Computed values

compound & space group & system & theory & adsorption energy of O by a learned potential, on a structure that it relaxed and DFT didn't [eV] \\
\hline
Pt5TlSi & P4/mmm & (001) surface & learned potential, on a structure that it relaxed and DFT didn't & 2.09 \\